First-principles data

LAK on r²SCAN geometries run on amorphous mixed oxide of indium, gallium and zinc in the atomic proportions 10:1:1, In atom (bonded to 5 O; 3.19 Å from the defect) at interstitial H (charge +1; as a hydroxyl; nearest metals Zn at 2.2 Å, In at 2.6 Å, In at 2.7 Å, In at 2.8 Å and In at 2.9 Å) (remark: such values missed their lab check, which had only other elements; a learned potential made the glass) finished: C_Q(¹¹⁵In) = -320 MHz
HSE06 on r²SCAN geometries run on InGaZnO₄ (amorphous, low density, 4.75 g/cm³), In atom (with a share of the trapped electrons; neighbours O at 2.13 and 2.42 Å; nearest metal Zn at 3.34 Å; 2.55 Å from the defect) at interstitial H (charge -1; as a hydroxyl; nearest metals Zn at 2.4 Å, In at 2.6 Å, In at 2.6 Å, In at 2.9 Å and Zn at 3.2 Å) (remark: such values missed their lab check, which had only other elements; a learned potential made the glass; it may ionize in a larger cell; metals trap two of the electrons, and in HSE06 such forms are almost never as stable as charge +1) finished: C_Q(¹¹⁵In) = -453 MHz, quadrupolar asymmetry = 0.48
LAK on r²SCAN geometries run on amorphous In2O3, In atom (bonded to 5 O; 3.10 Å from the defect) at interstitial H (charge +1; as a hydroxyl; nearest metals In at 2.6 Å, In at 2.6 Å, In at 2.6 Å, In at 3.1 Å and In at 3.5 Å) (remark: such values missed their lab check, which had only other elements; a learned potential made the glass) finished: C_Q(¹¹⁵In) = 218 MHz
LAK on r²SCAN geometries run on amorphous In-Ga-Zn oxide (In:Ga:Zn = 1:1:2), In atom (bonded to 6 O at 2.12 to 2.30 Å), defect-free, quenched sample 6 (remark: such values missed their lab check, which had only other elements; a learned potential made the glass) finished: C_Q(¹¹⁵In) = -128 MHz
LAK on r²SCAN geometries run on amorphous In-Ga-Zn oxide (In:Ga:Zn = 3:1:1), In atom (with a share of the trapped electrons; neighbours O at 2.08, 2.11 and 2.14 Å; nearest metal In at 2.76 Å; 1.56 Å from the defect) at an O vacancy holding one H (charge -1; as H on metal; the missing O was bonded to 2 In and 1 Zn; nearest metals In at 1.6 Å, In at 2.1 Å, In at 2.2 Å, Zn at 2.6 Å and Zn at 3.1 Å) (remark: such values missed their lab check, which had only other elements; a learned potential made the glass; it may ionize in a larger cell; metals trap two of the electrons, and in HSE06 such forms are almost never as stable as charge +1) finished: C_Q(¹¹⁵In) = 285 MHz, quadrupolar asymmetry = 0.79
DFT (r2SCAN) run on amorphous In-Zn oxide (In:Zn = 2:1), In atom (bonded to 6 O; 2.75 Å from the defect) at interstitial H (charge +1; as a hydroxyl; nearest metals Zn at 2.3 Å, In at 2.6 Å, In at 2.7 Å, In at 2.8 Å and In at 2.8 Å) (remark: such values missed their lab check, which had only other elements; a learned potential made the glass) finished: C_Q(¹¹⁵In) = -208 MHz, quadrupolar asymmetry = 0.11
LAK on r²SCAN geometries run on amorphous oxide of In and Zn in the atomic ratio 1:3, In atom (bonded to 5 O; 2.79 Å from the defect) at interstitial H (charge -1; as a hydroxyl; nearest metals Zn at 2.6 Å, In at 2.7 Å, In at 2.8 Å, Zn at 2.9 Å and Zn at 2.9 Å) (remark: such values missed their lab check, which had only other elements; a learned potential made the glass; it may ionize in a larger cell; metals trap two of the electrons, and in HSE06 such forms are almost never as stable as charge +1) finished: C_Q(¹¹⁵In) = 79 MHz
DFT (r2SCAN) run on amorphous oxide of In and Ga in the atomic ratio 3:1, In atom (bonded to 5 O at 2.02 to 2.34 Å), defect-free, melt-quenched sample 1 (remark: such values missed their lab check, which had only other elements; a learned potential made the glass) finished: C_Q(¹¹⁵In) = -171 MHz, quadrupolar asymmetry = 0.60
HSE06 on r²SCAN geometries run on amorphous mixed oxide of indium, gallium and zinc in the atomic proportions 5:1:3, In atom (bonded to 5 O; 3.14 Å from the defect) at interstitial H (charge -1; as a hydroxyl; nearest metals Zn at 2.6 Å, In at 2.8 Å, In at 2.9 Å, In at 3.1 Å and In at 3.1 Å) (remark: such values missed their lab check, which had only other elements; a learned potential made the glass; metals trap two of the electrons, and in HSE06 such forms are almost never as stable as charge +1; includes a lasting rearrangement of the glass) finished: C_Q(¹¹⁵In) = -197 MHz
DFT (r2SCAN) run on amorphous mixed oxide of indium, gallium and zinc in the atomic proportions 2:1:2, In atom (bonded to 5 O; 3.61 Å from the defect) at an O vacancy holding one H (charge -1; as H on metal; the missing O was bonded to 1 In, 1 Ga and 1 Zn; nearest metals Ga at 1.9 Å, Zn at 1.9 Å, In at 2.2 Å, In at 3.5 Å and Ga at 3.5 Å) (remark: such values missed their lab check, which had only other elements; a learned potential made the glass; it may ionize in a larger cell; metals trap two of the electrons, and in HSE06 such forms are almost never as stable as charge +1; the sign means little, as η is near 1) finished: C_Q(¹¹⁵In) = 154 MHz, quadrupolar asymmetry = 0.95
LAK on r²SCAN geometries run on amorphous oxide of In and Zn in the atomic ratio 1:1, In atom (bonded to 6 O; 2.57 Å from the defect) at interstitial H (charge -1; as a hydroxyl; nearest metals In at 2.6 Å, In at 2.6 Å, Zn at 2.7 Å, In at 2.7 Å and In at 2.9 Å) (remark: such values missed their lab check, which had only other elements; a learned potential made the glass; it may ionize in a larger cell; metals trap two of the electrons, and in HSE06 such forms are almost never as stable as charge +1) finished: C_Q(¹¹⁵In) = 247 MHz
HSE06 on r²SCAN geometries run on amorphous oxide of In and Ga in the atomic ratio 1:1, In atom (bonded to 5 O; 3.50 Å from the defect) at interstitial H (charge -1; as a hydroxyl; nearest metals Ga at 2.5 Å, In at 2.6 Å, Ga at 2.8 Å, In at 3.2 Å and In at 3.3 Å) (remark: such values missed their lab check, which had only other elements; a learned potential made the glass; metals trap two of the electrons, and in HSE06 such forms are almost never as stable as charge +1) finished: C_Q(¹¹⁵In) = -170 MHz
LAK on r²SCAN geometries run on amorphous oxide of In and Zn in the atomic ratio 5:1, In atom (bonded to 5 O; 3.52 Å from the defect) at an O vacancy (charge 0; the missing O was bonded to 1 In and 2 Zn; nearest metals In at 1.7 Å, Zn at 1.7 Å, Zn at 2.6 Å, In at 3.5 Å and In at 3.6 Å) (remark: such values missed their lab check, which had only other elements; a learned potential made the glass) finished: C_Q(¹¹⁵In) = 193 MHz
DFT (r2SCAN) run on amorphous mixed oxide of indium, gallium and zinc in the atomic proportions 2:1:1, In atom (neighbours O at 2.05, 2.07, 2.15, 2.21 and 2.33 Å; nearest metal In at 3.16 Å; 2.75 Å from the defect) at interstitial H (charge +1; as a hydroxyl; nearest metals Ga at 2.5 Å, Zn at 2.6 Å, In at 2.7 Å, Zn at 2.8 Å and In at 3.0 Å) (remark: such values missed their lab check, which had only other elements; a learned potential made the glass; includes a lasting rearrangement of the glass; the sign means little, as η is near 1) finished: C_Q(¹¹⁵In) = 201 MHz, quadrupolar asymmetry = 0.97
DFT (r2SCAN) run on amorphous In-Ga-Zn oxide (In:Ga:Zn = 2:2:1), In atom (bonded to 5 O; 2.99 Å from the defect) at interstitial H (charge +1; as a hydroxyl; nearest metals In at 2.6 Å, In at 2.8 Å, In at 2.9 Å, In at 3.0 Å and Ga at 3.1 Å) (remark: such values missed their lab check, which had only other elements; a learned potential made the glass) finished: C_Q(¹¹⁵In) = -333 MHz, quadrupolar asymmetry = 0.75
DFT (r2SCAN) run on amorphous mixed oxide of indium, gallium and zinc in the atomic proportions 3:1:2, In atom (bonded to 6 O; to 5 O without the defect; 2.71 Å from the defect) at interstitial H (charge +1; as a hydroxyl; nearest metals In at 2.6 Å, In at 2.6 Å, In at 2.7 Å, In at 3.1 Å and In at 3.3 Å) (remark: such values missed their lab check, which had only other elements; a learned potential made the glass) finished: C_Q(¹¹⁵In) = 143 MHz, quadrupolar asymmetry = 0.28
LAK on r²SCAN geometries run on amorphous oxide of In and Ga in the atomic ratio 1:2, In atom (with a share of the trapped electrons; neighbours O at 2.06, 2.18, 2.21 and 2.35 Å; nearest metal In at 2.77 Å; 3.78 Å from the defect) at interstitial H (charge -1; as a hydroxyl; nearest metals Ga at 2.3 Å, Ga at 2.5 Å, In at 2.7 Å, Ga at 2.9 Å and In at 3.1 Å) (remark: such values missed their lab check, which had only other elements; a learned potential made the glass; metals trap two of the electrons, and in HSE06 such forms are almost never as stable as charge +1) finished: C_Q(¹¹⁵In) = 316 MHz, quadrupolar asymmetry = 0.89
LAK on r²SCAN geometries run on amorphous mixed oxide of indium, gallium and zinc in the atomic proportions 4:2:3, In atom (with a share of the trapped electrons; neighbours O at 2.08, 2.19, 2.20 and 2.34 Å; nearest metal In at 2.81 Å; 2.25 Å from the defect) at an O vacancy (charge 0; the missing O was bonded to 4 In; nearest metals In at 2.2 Å, In at 2.2 Å, In at 2.4 Å, In at 2.4 Å and In at 3.1 Å) (remark: such values missed their lab check, which had only other elements; a learned potential made the glass) finished: C_Q(¹¹⁵In) = -309 MHz, quadrupolar asymmetry = 0.84
r²SCAN with semicore states run on amorphous mixed oxide of indium, gallium and zinc in the atomic proportions 3:2:1, In atom (bonded to 5 O at 2.03 to 2.36 Å), defect-free, melt-quenched sample 1 (remark: such values missed their lab check, which had only other elements; a learned potential made the glass) finished: C_Q(¹¹⁵In) = -411 MHz
HSE06 on r²SCAN geometries run on amorphous In-Ga-Zn oxide (In:Ga:Zn = 1:3:2), In atom (bonded to 6 O; to 5 O without the defect; 3.81 Å from the defect) at an O vacancy holding one H (charge +1; as H on metal; the missing O was bonded to 2 Ga and 1 Zn; nearest metals Ga at 1.7 Å, Zn at 1.9 Å, Ga at 2.1 Å, Ga at 2.9 Å and In at 3.5 Å) (remark: such values missed their lab check, which had only other elements; a learned potential made the glass) finished: C_Q(¹¹⁵In) = 181 MHz
DFT (r2SCAN) run on amorphous mixed oxide of indium, gallium and zinc in the atomic proportions 1:2:1, In atom (bonded to 6 O; 2.72 Å from the defect) at interstitial H (charge +1; as a hydroxyl; nearest metals Ga at 2.4 Å, Zn at 2.7 Å, In at 2.7 Å, Ga at 2.8 Å and In at 3.0 Å) (remark: such values missed their lab check, which had only other elements; a learned potential made the glass) finished: C_Q(¹¹⁵In) = 234 MHz, quadrupolar asymmetry = 0.35
HSE06 on r²SCAN geometries run on amorphous In-Ga oxide (In:Ga = 2:1), In atom (bonded to 5 O; to 6 O without the defect; 2.69 Å from the defect) at an O vacancy (charge +2; the missing O was bonded to 2 In and 2 Ga; nearest metals Ga at 2.2 Å, In at 2.6 Å, In at 2.7 Å, Ga at 2.7 Å and Ga at 3.4 Å) (remark: such values missed their lab check, which had only other elements; a learned potential made the glass) finished: C_Q(¹¹⁵In) = -199 MHz
HSE06 on r²SCAN geometries run on amorphous In-Ga-Zn oxide (In:Ga:Zn = 2:1:3), In atom (with a share of the trapped electrons; neighbours O at 2.08, 2.20 and 2.32 Å; nearest metal Zn at 2.61 Å; 1.65 Å from the defect) at an O vacancy (charge 0; the missing O was bonded to 2 In and 2 Zn; nearest metals Zn at 1.6 Å, In at 1.7 Å, In at 2.4 Å, Zn at 2.4 Å and Zn at 3.7 Å) (remark: such values missed their lab check, which had only other elements; a learned potential made the glass) finished: C_Q(¹¹⁵In) = -472 MHz, quadrupolar asymmetry = 0.28
HSE06 on r²SCAN geometries run on amorphous mixed oxide of indium, gallium and zinc in the atomic proportions 5:1:6, In atom (bonded to 6 O at 2.08 to 2.33 Å) (the higher in coupling of 2 such), defect-free, melt-quenched sample 3 (remark: such values missed their lab check, which had only other elements; a learned potential made the glass) finished: C_Q(¹¹⁵In) = 188 MHz